Formula  Space group  System  Theory  Average volume per atom [A^3/atom]
TaWMo  No. 42  +3% uniaxial strain along [100]  EAM (force field)  16.6
Nb3Mo3PtAl  Pmm2  -3% uniaxial strain along [100]  GGA-PBEsol  15.7
Ni3Al  No. 225  -  EAM (force field)  10.6
Sr2HfSnO6  Fm-3m  -  revPBE  14.3